compound; space group; system; method; remark; photon energy at which the absorption coefficient reaches 1 μm⁻¹ [eV]
CsBiHgSe3; #63; gap: own, wavelength: 2000, thickness: 500; r2SCAN+rVV10 with independent particles and r2SCAN+rVV10's gap, where absorption reaches 1 per μm; by direct transitions alone, 0.16 eV above the indirect gap; 1.57
YSeCl; #59; gap: HSE06, wavelength: 589, thickness: 500; r2SCAN+D4 with independent particles and HSE06's gap, where absorption reaches 1 per μm; by direct transitions alone, 0.62 eV above the indirect gap; 3.82
K16O7(O2); #71; -; r2SCAN with independent particles and HSE06's gap, where absorption reaches 1 per μm; 0.52 eV above the gap; 3.60
ilmenite-type TiSnO3; -; -; r2SCAN with independent particles and HSE06's gap, where absorption reaches 1 per μm; by direct transitions alone, 0.50 eV above the indirect gap; 2.68
Zn4SbBr5; #25; -; r2SCAN+rVV10 with independent particles and HSE06's gap, where absorption reaches 1 per μm; 1.88 eV above the gap; 3.09
ordered Mg0.75Zn0.25O; #139; gap: HSE06, wavelength: 589, thickness: 500; r2SCAN with independent particles and HSE06's gap, where absorption reaches 1 per μm; by direct transitions alone, 1.07 eV above the indirect gap; 5.47
BaCaSn; #62; gap: own, wavelength: 589, thickness: 500; r2SCAN+rVV10 with independent particles and r2SCAN+rVV10's gap, where absorption reaches 1 per μm; by direct transitions alone, 0.05 eV above the indirect gap; 0.53
hexagonal SrNiO3; P63/mmc; -; r2SCAN with independent particles and r2SCAN's gap, where absorption reaches 1 per μm; by direct transitions alone, 0.45 eV above the indirect gap; 2.12